According to r2SCAN+rVV10, non-polar orthorhombic (Pbcn) HfO2 with Sc on 9.38% of the cation sites and P on 9.38% of the cation sites (stress-free, one quasi-random Hf26Sc3P3O64 cell) has a volume per cation site of 34.35 Å³.
At the r2SCAN level, a C_i center in orthorhombic MoN (space group Pnma, orthorhombic) (kick-out configuration with C on the N site, in equilibrium with 1 bar CH4 and 1 bar H2, provided no compound precipitates) (remark: not checked against measurements; the defect's cell may have distorted, which slightly raises its energy) shows a log10 of the solubility in C atoms per host atom (100 °C) of -52.1, a log10 of the solubility in C atoms per host atom (400 °C) of -26.4 and a log10 of the solubility in C atoms per host atom (800 °C) of -14.3.
At the optB88-vdW//rev-vdW-DF2 level, CH3CHCH2* → CH3CCH2* + H* on Al/Cu-terminated η2-CuAl(001) (axes b < c < a) (remark: the same calculation in rev-vdW-DF2 missed its lab check) shows an activation barrier from the adsorbed reactant of 1.21 eV and an energy of the transition state relative to the gas-phase reactant of -0.18 eV.
At the PBEsol level, (100) cleavage through a layer of substitutional Al on Fe sites in cubic Fe (space group Im-3m, cubic) (aluminum sheet concentration 3.22/nm², equivalent to 1 in every 4 primitive planar cells, neutral supercell, split at an interlayer distance of 1.39 Å and then relaxed, Al on the exposed face) shows a work function (of the face with Al) of 4.04 eV.
According to RPBE, Si diffusion along the Rh(111)/Ti-terminated TiN(111) coincidence interface (16:13 supercell match, relative rotation 13.9°, with the strain (-0.4% and -0.4%) applied to TiN) (remark: the same calculation in r2SCAN missed its lab check; an idealized interface) has a migration barrier of the pair of substitutional Si and a vacancy on Rh sites (along [-101]) of 1.15 eV and a migration barrier of the pair of substitutional Si and a vacancy on Rh sites (along [1-21]) of 1.15 eV.
At the r2SCAN+rVV10 level, a 3-atom Pt cluster on Si(100)-(2×1), with one H on each dimer atom (lowest form found, including any reaction with the surface) (remark: an atom lies within the surface; it reacts with the surface, and a lower structure may well be missing) shows a shortest distance to a surface Si atom of 2.31 Å.
At the optB86b-vdW on r2SCAN geometries level, a Cd_i center in cubic TiC (space group Fm-3m, cubic) (remark: not checked against measurements; it pushes an atom of C off its site) shows a solution energy (against bulk Cd) of 8.27 eV.
According to r2SCAN+rVV10, the reaction H(g) + SiH2Cl* → SiH2* + HCl(g) (abstraction by a radical) at a surface C atom on otherwise H-covered diamond(111) (a neighbouring C bears H, 0.88 nm² cell) has a Bader charge of the reacting Si atom at the transition state of 2.48 e, a Bader charge of the reacting Cl atom at the transition state of -0.58 e and a Bader charge of the reacting H atom at the transition state of 0.07 e.
At the HSE06 on r2SCAN geometries level, an H atom (neighbours Ga at 1.59 Å (which has 3 O); nearest O at 2.56 and 2.58 Å) at an O vacancy holding two H (charge 0; as two H on metals; the missing O was bonded to 3 Ga; nearest metals Ga at 1.9 Å, Ga at 2.2 Å, Ga at 2.6 Å, Ga at 2.7 Å and Ga at 2.9 Å) in glassy Ga2O3 (remark: such values missed their lab check, which had only other elements; a learned potential made the glass) shows a quadrupole coupling C_Q of ²H of 0.071 MHz and a field-gradient asymmetry η of 0.04.
At the rev-vdW-DF2 level, the band of the torsion of OH bonded to Si (one mode per cell) at the reacting site after the step O-Si(SiCl3)Cl2* + H2O → O-Si(SiCl3)Cl(OH)* + HCl (earlier: Si2Cl6 binds at O-H and loses Cl as HCl; SiCl3 = trichlorosilyl) on a-InGaZnO4 terminated by OH at an areal density of 6.9 nm⁻² (simulation cell of 1.2 nm²) (remark: not checked against measurements; one small patch, and a learned potential made the glass; the product may have lower forms) shows an infrared intensity (per cell, field normal to the surface) of 2.1 km/mol.
According to LAK ΔSCF on r2SCAN geometries, an In atom (with a share of the trapped electrons; neighbours O at 2.16, 2.24, 2.26, 2.48 and 2.49 Å; nearest metal Ga at 2.72 Å; 2.92 Å from the defect) at interstitial H (charge -1; as a hydroxyl; nearest metals Ga at 2.3 Å, Ga at 2.4 Å, In at 2.5 Å, Ga at 2.6 Å and In at 2.9 Å) in non-crystalline In–Ga–Zn oxide with [In]:[Ga]:[Zn] = 1:2:1 (remark: not checked against measurements; a learned potential made the glass; metals trap two of the electrons, and in HSE06 such forms are almost never as stable as charge +1; includes a lasting rearrangement of the glass; without the cell's charged background, about 0.2 eV higher per unit of positive charge) has a core-level In 3d binding-energy shift (relative to its element's mean in the defect-free film) of 0.01 eV.
At the PBE0-D3(BJ)/SMD//B3LYP-D4 with 12 explicit outer waters level, the ligand exchange reaction [Fe(C3H4N2)(H2O)5]²⁺ + C3H4N2 → [Fe(C3H4N2)2(H2O)4]²⁺ + H2O in water (ligand, in any protonation state: imidazole) (remark: the same calculation in ωB97M-V/SMD missed its lab check; the method's mean absolute error on like measurements is 3.3 log units) shows a log10 of the binding constant at 25 °C of 2.2.
At the r2SCAN level, a free-standing 1.08 nm thick (0001) film of Os (space group P63/mmc) (5 atomic layers, with 7.7 Cl atoms/nm² adsorbed in an ordered layer on the top face, 300 K, current along [11-20]) (remark: not checked against measurements; the adsorbed atoms are so close that they probably repel and overlap) shows a ballistic conductance per width (Fermi level shifted by -0.2 eV) of 14.4 G₀/nm, a ballistic conductance per width (Fermi level shifted by -0.1 eV) of 15.6 G₀/nm, a ballistic conductance per width (Fermi level shifted by +0.1 eV) of 16.0 G₀/nm and a ballistic conductance per width (Fermi level shifted by +0.2 eV) of 16.9 G₀/nm.
According to r2SCAN with semicore states, an O atom (bonded to 2 Ga and 2 Zn at 1.91 to 2.05 Å) in non-crystalline In–Ga–Zn oxide with [In]:[Ga]:[Zn] = 1:1:2 (defect-free, melt-quenched sample 7) (remark: such values missed their lab check; a learned potential made the glass) has a quadrupole coupling C_Q of ¹⁷O of -1.14 MHz.
According to LC-ωPBE-D3(BJ)/SMD//B3LYP-D4, H3PO4-induced splitting of SiF3-NHCH3 (SiCN model cluster) at its Si–N bond under aqueous conditions (extra explicit waters: 3, etchant: 1 M, mechanism: associative) (remark: this method missed its lab check) has a Gibbs energy of the fourth intermediate relative to the separated reactants (adduct, 25 °C) of -68.3 kJ/mol, a Gibbs energy of the fifth transition state relative to the separated reactants (Si-N breaks, 25 °C) of 0.4 kJ/mol and a Gibbs energy of the product complex relative to the separated reactants (25 °C) of -94.2 kJ/mol.
According to optB86b-vdW on r2SCAN geometries, V in solid solution in cubic RuSi (space group Pm-3m, cubic) (chemical potentials bounded by the elemental phases or spontaneous vacancy formation, competing compounds not considered) (remark: the same calculation in r2SCAN missed its lab check; the lone guest isn't fully relaxed; a moment differs between the k-meshes; this route is in doubt) has an equilibrium activation energy of diffusion by Si vacancies, from its most stable site (Ru-rich) of 3.53 eV and an equilibrium activation energy of diffusion by Si vacancies, from its most stable site (Si-rich) of 4.90 eV.